Calculated properties

## a-InGaZnO₄ (cooling rate 3 K/ps), O atom (neighbours Ga at 1.86 Å (which has 4 O), Ga at 1.89 Å (3 O), Zn at 1.96 Å (4 O); 2.89 Å from the defect) at an O vacancy (charge +1; the missing O was bonded to 1 Ga and 2 Zn; nearest metals Ga at 1.8 Å, Zn at 2.1 Å, Zn at 2.1 Å, Zn at 3.2 Å and Zn at 3.5 Å)
r²SCAN results
remark: a learned potential made the glass; this form is never the stable one in HSE06
net s spin on the atom (in its PAW sphere): 0.008 electrons
net p spin on the atom (in its PAW sphere): 0.048 electrons